Computed values

1. Zr-substituted perovskite SrTiO$_{3}$ (1 Zr on Ti sites per 4 formula units), (001) thin film at an equibiaxial strain of -2%, P4 phase, pseudocubic coordinates with a ≤ b, single-domain response at fixed strain and 0 K: r²SCAN+rVV10 with PBEsol's Born charges and ε∞ (remark: this method missed its lab check; for one orientation of the dopants; the cell is polar, so this may be a frozen ferroelectric's response; r2SCAN+rVV10 missed a lab check of how strain shifts anatase's soft mode; omits the quantum motion that keeps real SrTiO3 non-polar) polarization induced by 1 MV/cm (normal to the film, in the softer sense) 3.66 μC/cm², energy density stored at 1 MV/cm (normal to the film, in the softer sense) 1.85 J/cm³